Computed values

Formula & Symmetry & Functional & Remark & Transverse wave speed c$_{T}$ in a polycrystalline solid [km s⁻¹] & Debye temperature Θ$_{D}$ from the average sound velocity [K] \\
\hline
GeO$_{8}$SiSn$_{2}$ & Immm, No. 71 & SevenNet-0 (machine-learned potential) & - & 4.209 & 634.4 \\
As$_{4}$GeO$_{2}$Si$_{3}$ & P1, No. 1 & MACE-MPA-0 (machine-learned potential) & - & 2.557 & 301.9 \\
Al$_{3}$InN$_{4}$ & P$\bar{4}$3m, No. 215 & PET-OMat-S (machine-learned potential) & - & 4.793 & 695.3 \\
AlGa$_{4}$N$_{6}$Sc & Cm, No. 8 & MACE-MPA-0 (machine-learned potential) & - & 4.105 & 595.1 \\
Al$_{5}$Ga$_{3}$In$_{2}$N$_{10}$ & Pm, No. 6 & MACE-MPA-0+D3(BJ) (machine-learned potential) & - & 4.649 & 726.3 \\
Nb$_{3}$P$_{4}$Ta & C2, No. 5 & MACE-MPA-0 (machine-learned potential) & - & 3.854 & 511.6 \\
BeCdTe$_{3}$Zn & Cc, No. 9 & PET-OMAD-S (machine-learned potential) & - & 1.957 & 215.1 \\
Cd$_{4}$HgMgS$_{2}$Se$_{4}$ & Cm, No. 8 & SevenNet-0 (machine-learned potential) & - & 1.662 & 182.7 \\
BaCl$_{4}$F$_{4}$Sr$_{3}$ & I4mm, No. 107 & SevenNet-l3i5+D3(BJ) (machine-learned potential) & - & 2.321 & 281.0 \\
GeHfIn$_{4}$O$_{14}$Si$_{2}$ & Cm, No. 8 & MACE-MPA-0+D3(BJ) (machine-learned potential) & - & 2.835 & 400.1 \\
S$_{6}$SeSn$_{4}$Te & R3m, No. 160 & PET-OMAD-S+D3(BJ) (machine-learned potential) & - & 2.269 & 262.9 \\
LiMgOs2O6 & R32 & DFT-PBE & - & 2.995 & 457.0 \\
Si4SnGe3 & P-43m & PET-OMAD-S (machine-learned potential) & - & 3.170 & 371.0 \\
NbO$_{15}$Ta$_{5}$ & P1, No. 1 & SevenNet-0+D3(BJ) (machine-learned potential) & - & 2.660 & 376.1 \\
CaCu$_{4}$Pt & P$\bar{6}$m2, No. 187 & PET-OMAD-S (machine-learned potential) & - & 2.351 & 316.6 \\
Al$_{2}$As$_{3}$In$_{2}$Sb & Amm2, No. 38 & PET-OMAD-S (machine-learned potential) & - & 2.354 & 260.9 \\
Al$_{2}$N$_{5}$Sc$_{3}$ & Immm, No. 71 & DFT-PBEsol & - & 6.157 & 937.6 \\
TaNbPN & P1 & PET-MAD-S 1.6 (machine-learned potential) & - & 3.687 & 511.3 \\
ordered Cd0.625Hg0.375S0.125Se0.125Te0.75 & P1 & MACE-MPA-0+D3(BJ) (machine-learned potential) & - & 1.381 & 144.4 \\
L12 PdAu3 & Pm-3m & DFT-PBE & - & 1.173 & 153.6 \\
N$_{4}$S$_{3}$SeTa$_{4}$ & I4mm, No. 107 & PET-OMat-S (machine-learned potential) & - & 2.874 & 404.7 \\
O$_{6}$SiSnTi & P1, No. 1 & rigid-ion Morse (force field) & doubtful: it relaxed to a cell whose proportions differ from the given one's by over 8% & 2.033 & 256.1 \\
Co$_{2}$CrFe$_{3}$O$_{8}$ & R$\bar{3}$m, No. 166 & rigid-ion Morse (force field) & not the ground state & 3.685 & 563.6 \\
AlAs$_{3}$Ga$_{2}$ & Cc, No. 9 & GFN1-xTB (tight binding) & - & 2.522 & 293.5 \\
HfZr3 & Imm2 & PET-OMAD-S (machine-learned potential) & - & 2.010 & 238.7 \\
CsI$_{6}$PtRb & F$\bar{4}$3m, No. 216 & BLYP & - & 0.986 & 92.63 \\
Al$_{4}$MgO$_{8}$Zn & F$\bar{4}$3m, No. 216 & rigid-ion Morse (force field) & - & 4.502 & 713.2 \\
AsGa$_{6}$P$_{3}$Sb$_{2}$ & Pm, No. 6 & DFT-PBEsol & - & 2.904 & 336.8 \\
HgPd$_{6}$Zn & P$\bar{6}$m2, No. 187 & PET-OMAD-S (machine-learned potential) & - & 1.761 & 240.5 \\
AlIn$_{3}$N$_{6}$Sc$_{2}$ & P1, No. 1 & MACE-MPA-0 (machine-learned potential) & - & 3.115 & 425.3 \\
AsB$_{12}$P & R3m, No. 160 & DFT-PBEsol & - & 7.587 & 1196 \\
AlGaKNaTe$_{4}$ & I222, No. 23 & PET-OMAD-S+D3(BJ) (machine-learned potential) & - & 1.859 & 204.3 \\